Q: What does r2SCAN with semicore states give for an O atom (bonded to 2 Ga and 1 Zn at 1.78 to 2.02 Å) in amorphous Ga-Zn-O with Ga:Zn = 2:1 (non-defective cell, melt-quench realization 7) (remark: such values missed their lab check; a learned potential made the glass)?
A: The nuclear quadrupole coupling constant C_Q of ¹⁷O is 5.71 MHz.

Task: estimate the LAK on r2SCAN geometries result for an O atom (bonded to 3 Ga and 1 Zn; 3.95 Å from the defect) at an O vacancy (charge 0; the missing O was bonded to 3 Ga; nearest metals Ga at 1.5 Å, Ga at 1.6 Å, Ga at 2.3 Å, Ga at 3.4 Å and Ga at 3.4 Å) in amorphous Ga-Zn-O with Ga:Zn = 5:1 (remark: such values missed their lab check; a learned potential made the glass).
Answer: nuclear quadrupole coupling constant C_Q of ¹⁷O 3.34 MHz

Q: What does DFT-r2SCAN give for an O atom (bonded to 2 In and 1 Zn; 2.97 Å from the defect) at an O vacancy with one H 2.2 Å away (charge -1; as H on metal; the missing O was bonded to 1 In, 1 Ga and 2 Zn; the metals nearest to the vacant site are Zn at 1.4 Å, Ga at 1.5 Å, Zn at 2.0 Å, In at 2.4 Å and Zn at 3.4 Å) in amorphous indium gallium zinc oxide with an atomic ratio of In:Ga:Zn = 4:2:3 (remark: such values missed their lab check; a learned potential made the glass; it may ionize in a larger cell; metals trap two of the electrons, and in HSE06 such forms are almost never as stable as charge +1)?
A: The nuclear quadrupole coupling constant C_Q of ¹⁷O is 5.25 MHz and the electric field gradient asymmetry parameter is 0.56.

Q: What does DFT-r2SCAN give for an O atom (bonded to 1 In and 3 Zn; 3.00 Å from the defect) at an O vacancy with one H 3.4 Å away (charge -1; as H on metal; the missing O was bonded to 4 Zn; the metals nearest to the vacant site are In at 1.8 Å, Zn at 1.9 Å, Zn at 1.9 Å, Zn at 2.7 Å and Zn at 3.1 Å) in amorphous In-Zn oxide (In:Zn = 1:3) (remark: such values missed their lab check; a learned potential made the glass; it may ionize in a larger cell; metals trap two of the electrons, and in HSE06 such forms are almost never as stable as charge +1)?
A: The nuclear quadrupole coupling constant C_Q of ¹⁷O is 2.13 MHz and the electric field gradient asymmetry parameter is 0.60.

Task: estimate the r2SCAN with semicore states result for an O atom (bonded to 2 In and 2 Zn at 1.96 to 2.23 Å) in amorphous In-Zn-O with In:Zn = 2:1 (non-defective cell, melt-quench realization 4) (remark: such values missed their lab check; a learned potential made the glass).
Answer: nuclear quadrupole coupling constant C_Q of ¹⁷O 1.91 MHz

Task: estimate the LAK on r2SCAN geometries result for an O atom (bonded to 2 In and 2 Ga; 3.32 Å from the defect) at interstitial H (charge -1; as a hydroxyl; nearest metals Ga at 2.5 Å, Ga at 2.6 Å, In at 2.9 Å, In at 3.1 Å and Ga at 3.3 Å) in amorphous In-Ga oxide (In:Ga = 1:2) (remark: such values missed their lab check; a learned potential made the glass; it may ionize in a larger cell; metals trap two of the electrons, and in HSE06 such forms are almost never as stable as charge +1).
Answer: nuclear quadrupole coupling constant C_Q of ¹⁷O -2.13 MHz

Q: What does HSE06 on r2SCAN geometries give for an O atom (bonded to 2 Ga and 2 Zn; to 2 Ga and 1 Zn without the defect; 3.59 Å from the defect) at an O vacancy (charge +2; the missing O was bonded to 2 Ga and 1 Zn; nearest metals Zn at 2.1 Å, Ga at 2.1 Å, Ga at 2.5 Å, Ga at 3.1 Å and Ga at 3.7 Å) in amorphous Ga-Zn oxide (Ga:Zn = 1:1) (remark: such values missed their lab check; a learned potential made the glass; includes a lasting rearrangement of the glass)?
A: The nuclear quadrupole coupling constant C_Q of ¹⁷O is 2.75 MHz.

Task: estimate the LAK on r2SCAN geometries result for an O atom (bonded to 3 In at 2.02 to 2.12 Å) in amorphous indium gallium zinc oxide with an atomic ratio of In:Ga:Zn = 10:1:1 (non-defective cell, melt-quench realization 7) (remark: such values missed their lab check; a learned potential made the glass).
Answer: nuclear quadrupole coupling constant C_Q of ¹⁷O 4.79 MHz

Task: estimate the DFT-r2SCAN result for an O atom (bonded to 2 In and 2 Zn; 3.54 Å from the defect) at an O vacancy holding one H (charge +1; as H on metal; the missing O was bonded to 1 In, 2 Ga and 1 Zn; nearest metals Ga at 1.9 Å, In at 2.4 Å, Zn at 2.5 Å, Ga at 2.6 Å and Ga at 3.5 Å) in amorphous indium gallium zinc oxide with an atomic ratio of In:Ga:Zn = 3:2:1 (remark: such values missed their lab check; a learned potential made the glass).
Answer: nuclear quadrupole coupling constant C_Q of ¹⁷O 3.14 MHz and electric field gradient asymmetry parameter 0.69

Task: estimate the LAK on r2SCAN geometries result for an O atom (bonded to 3 Ga; 2.83 Å from the defect) at interstitial H (charge -1; as a hydroxyl; nearest metals Ga at 2.4 Å, Ga at 2.6 Å, Ga at 2.6 Å, Ga at 2.7 Å and Ga at 2.8 Å) in amorphous Ga2O3 (remark: such values missed their lab check; a learned potential made the glass; metals trap two of the electrons; includes a lasting rearrangement of the glass).
Answer: nuclear quadrupole coupling constant C_Q of ¹⁷O 5.82 MHz

Task: estimate the HSE06 on r2SCAN geometries result for an O atom (bonded to 2 In and 2 Zn; 2.80 Å from the defect) at an O vacancy (charge +2; the missing O was bonded to 2 In and 2 Zn; nearest metals In at 2.1 Å, Zn at 2.4 Å, In at 2.5 Å, Zn at 2.7 Å and Zn at 2.9 Å) in amorphous indium gallium zinc oxide with an atomic ratio of In:Ga:Zn = 5:1:3 (remark: such values missed their lab check; a learned potential made the glass; includes a lasting rearrangement of the glass).
Answer: nuclear quadrupole coupling constant C_Q of ¹⁷O 2.47 MHz

Q: What does HSE06 on r2SCAN geometries give for an O atom (neighbours Ga at 1.83 Å (which has 4 O), Zn at 1.94 Å (4 O), In at 2.11 Å (5 O); 3.02 Å from the defect) at an O vacancy (charge +2; the missing O was bonded to 1 In, 2 Ga and 1 Zn; nearest metals Ga at 2.1 Å, Ga at 2.3 Å, In at 2.7 Å, Ga at 3.0 Å and Zn at 3.0 Å) in amorphous indium gallium zinc oxide with an atomic ratio of In:Ga:Zn = 2:1:1 (remark: such values missed their lab check; a learned potential made the glass; includes a lasting rearrangement of the glass; the sign means little, as η is near 1)?
A: The nuclear quadrupole coupling constant C_Q of ¹⁷O is 4.18 MHz and the electric field gradient asymmetry parameter is 0.94.

Task: estimate the r2SCAN with semicore states result for an O atom (bonded to 1 In and 2 Ga at 1.84 to 2.09 Å) in amorphous In-Ga-O with In:Ga = 1:5 (non-defective cell, melt-quench realization 3) (remark: such values missed their lab check; a learned potential made the glass).
Answer: nuclear quadrupole coupling constant C_Q of ¹⁷O 4.82 MHz

Q: What does LAK on r2SCAN geometries give for an O atom (bonded to 2 In and 2 Zn; 3.33 Å from the defect) at interstitial H (charge -1; as H on metal; nearest metals Zn at 1.6 Å, In at 1.9 Å, In at 2.3 Å, Zn at 3.0 Å and Zn at 3.5 Å) in amorphous indium gallium zinc oxide with an atomic ratio of In:Ga:Zn = 3:1:1 (remark: such values missed their lab check; a learned potential made the glass; usually not the lowest form at this charge; the sign means little, as η is near 1)?
A: The nuclear quadrupole coupling constant C_Q of ¹⁷O is 1.69 MHz.

Q: What does LAK on r2SCAN geometries give for an O atom (bonded to 2 In and 2 Ga; 3.69 Å from the defect) at an O vacancy holding one H (charge -1; as H on metal; the missing O was bonded to 2 In and 2 Ga; nearest metals Ga at 1.9 Å, In at 2.1 Å, In at 2.2 Å, Ga at 2.3 Å and Ga at 3.6 Å) in amorphous In-Ga oxide (In:Ga = 1:1) (remark: such values missed their lab check; a learned potential made the glass; metals trap two of the electrons, and in HSE06 such forms are almost never as stable as charge +1)?
A: The nuclear quadrupole coupling constant C_Q of ¹⁷O is -2.42 MHz.

Q: What does r2SCAN with semicore states give for an O atom (bonded to 4 In at 2.06 to 2.42 Å) in amorphous In-Zn-O with In:Zn = 5:1 (non-defective cell, melt-quench realization 6) (remark: such values missed their lab check; a learned potential made the glass)?
A: The nuclear quadrupole coupling constant C_Q of ¹⁷O is 3.36 MHz.